Computed values

Sn4SiGe3 (space group Pmm2), +2.25% shear strain between [001] and [100] by r²SCAN -> mean distance to the nearest neighbour 2.604 Å, shortest distance from Sn to its first shell of neighbours 2.645 Å, longest distance from Sn to its first shell of neighbours 2.789 Å
TiTaCu₂ (space group No. 187) by TM (remark: doubtful: the cell isn't fully relaxed) -> energy of formation 0.24 eV/atom